stannite-type CZGS
functional: r2SCAN+rVV10
computed widest gap near the Fermi level: 0.753 eV
computed gap between filled and empty levels: 0.753 eV
observed: band gap 2.25 eV (stannite, 300 K, direct)

Sr3VPO8 in R3m
functional: LAK
remark: doubtful: it includes the strain energy of another functional's geometry
energy of mixing from Sr3V2O8 and Sr3P2O8 in the R-3m structure: 11.84 meV/atom